Computed values

Sr₂CaIrS₆ (P2₁/c, No. 14) / r2SCAN / energy of formation: -1.4 eV/atom
Hg₂Sn₄Se₅Te (P3m1, No. 156) / r2SCAN / energy of formation: -0.3 eV/atom
Hf2Ru2SiGe3 (Amm2) / r2SCAN+rVV10 / energy of formation: -0.5 eV/atom
KFe2S2 (I4/mmm) / PET-OMat-S (machine-learned potential) / energy of formation: -0.7 eV/atom